Simulation summary

DD-r2SCANH with spin-orbit coupling predicts that Cu₅ScS₄ (P-42m, tetragonal) has an excess of the least direct gap over the band gap by DD-r2SCANH of 0.00 eV.
DD-r2SCANH with spin-orbit coupling gives CrVO4-type InVO₄ an excess of the least direct gap over the band gap by DD-r2SCANH of 0.00 eV.
DD-r2SCANH gives K₂CS₃·2H₂O (P1, triclinic) an excess of the least direct gap over the band gap by DD-r2SCANH of 0.02 eV.
DD-r2SCANH with spin-orbit coupling gives BaAgAs (P63/mmc) an excess of the least direct gap over the band gap by DD-r2SCANH of 0.02 eV.
DD-r2SCANH with spin-orbit coupling predicts that BaSrPtH₆ (Pcca, orthorhombic) has an excess of the least direct gap over the band gap by DD-r2SCANH of 0.00 eV.
DD-r2SCANH predicts that K3P (P-3c1) has an excess of the least direct gap over the band gap by DD-r2SCANH of 0.09 eV.
DD-r2SCANH gives Na2S2O7 (C2) an excess of the least direct gap over the band gap by DD-r2SCANH of 0.21 eV.
DD-r2SCANH with spin-orbit coupling gives CsNaF2 (P4/nmm) an excess of the least direct gap over the band gap by DD-r2SCANH of 0.17 eV.
DD-r2SCANH predicts that K₃V(O₂)₄ (I-42m, tetragonal) has an excess of the least direct gap over the band gap by DD-r2SCANH of 0.18 eV.
DD-r2SCANH gives NaSCN (Pnma) an excess of the least direct gap over the band gap by DD-r2SCANH of 0.00 eV.
DD-r2SCANH with spin-orbit coupling gives Cd₄Ga₃Al₅S₁₆ (I-4, tetragonal) an excess of the least direct gap over the band gap by DD-r2SCANH of 0.00 eV.
DD-r2SCANH with spin-orbit coupling predicts that Tl₂Ag₂TeS (Pmc2₁, orthorhombic) has an excess of the least direct gap over the band gap by DD-r2SCANH of 0.21 eV.
DD-r2SCANH with spin-orbit coupling predicts that NaCu₃S₂ (C2/m, monoclinic) has an excess of the least direct gap over the band gap by DD-r2SCANH of 0.13 eV.
DD-r2SCANH gives HSiBO₃ (R3, rhombohedral) an excess of the least direct gap over the band gap by DD-r2SCANH of 0.17 eV.
DD-r2SCANH with spin-orbit coupling gives inverse spinel Cd₂SnO₄ (Imma, orthorhombic) an excess of the least direct gap over the band gap by DD-r2SCANH of 0.03 eV.
DD-r2SCANH with spin-orbit coupling gives K₂HgO₂ (I4/mmm, tetragonal) an excess of the least direct gap over the band gap by DD-r2SCANH of 0.33 eV.
DD-r2SCANH with spin-orbit coupling gives K₃BaCu₇S₆ (C2/m, monoclinic) an excess of the least direct gap over the band gap by DD-r2SCANH of 0.00 eV.
DD-r2SCANH predicts that gamma-LiBO₂ has an excess of the least direct gap over the band gap by DD-r2SCANH of 0.07 eV.
DD-r2SCANH with spin-orbit coupling predicts that Cs2SrCl4 (I4/mmm) has an excess of the least direct gap over the band gap by DD-r2SCANH of 0.02 eV.
DD-r2SCANH with spin-orbit coupling gives K₃Bi₂O₂F₅ (I4/mmm, tetragonal) an excess of the least direct gap over the band gap by DD-r2SCANH of 0.02 eV.
DD-r2SCANH with spin-orbit coupling gives NOI (Pnma, orthorhombic) an excess of the least direct gap over the band gap by DD-r2SCANH of 0.11 eV.
DD-r2SCANH with spin-orbit coupling gives B1 AgBr an excess of the least direct gap over the band gap by DD-r2SCANH of 1.60 eV.
DD-r2SCANH with spin-orbit coupling gives Rh₂O₃ (R-3m, rhombohedral) an excess of the least direct gap over the band gap by DD-r2SCANH of 0.64 eV.
DD-r2SCANH with spin-orbit coupling gives NaLi2GaP2 (P-4m2) an excess of the least direct gap over the band gap by DD-r2SCANH of 0.00 eV.